Computed values

Within LAK + Boltzmann transport with a constant relaxation time, SrCu2Sb2 [#129] (after r2SCAN structural relaxation) (remark: the same calculation in r2SCAN missed its lab check on Hall coefficients for a constant mean free path; so anisotropic that a polycrystal's value can lie far from the mean) is found to have an ordinary weak-field Hall coefficient at 295 K (negative if electron-like) (field along a) of 5.84 ×10⁻¹⁰ m³/C, an ordinary weak-field Hall coefficient at 295 K (negative if electron-like) (field along c) of 1.38 ×10⁻¹⁰ m³/C and an ordinary weak-field Hall coefficient at 295 K (negative if electron-like) (averaged over directions) of 4.36 ×10⁻¹⁰ m³/C. Within r2SCAN with spin–orbit coupling + Boltzmann transport with a constant relaxation time, Hf5Sn4 [P63/mcm] (r2SCAN structure) (remark: the same calculation in r2SCAN missed its lab check on Hall coefficients for a constant mean free path; so anisotropic that a polycrystal's value can lie far from the mean) is found to have an ordinary weak-field Hall coefficient at 295 K (negative if electron-like) (field along a) of -0.509 ×10⁻¹⁰ m³/C, an ordinary weak-field Hall coefficient at 295 K (negative if electron-like) (field along c) of 3.34 ×10⁻¹⁰ m³/C and an ordinary weak-field Hall coefficient at 295 K (negative if electron-like) (averaged over directions) of 0.773 ×10⁻¹⁰ m³/C. Within r2SCAN + Boltzmann transport with a constant relaxation time, LaAl4 [#139] (after r2SCAN structural relaxation) (remark: this method missed its lab check on Hall coefficients for a constant mean free path) is found to have an ordinary weak-field Hall coefficient at 295 K (negative if electron-like) (field along a) of 3.06 ×10⁻¹⁰ m³/C, an ordinary weak-field Hall coefficient at 295 K (negative if electron-like) (field along c) of 6.00 ×10⁻¹⁰ m³/C and an ordinary weak-field Hall coefficient at 295 K (negative if electron-like) (averaged over directions) of 4.04 ×10⁻¹⁰ m³/C. BiPdTe [#198] (after r2SCAN structural relaxation) was studied in r2SCAN + Boltzmann transport with a constant relaxation time (remark: this method missed its lab check on Hall coefficients for a constant mean free path; without dispersion, so weakly bound layers or chains may lie too far apart; the mean Hall coefficient's sign depends on the scattering that is assumed), where its ordinary weak-field Hall coefficient at 295 K (negative if electron-like) equals -1.99 ×10⁻¹⁰ m³/C.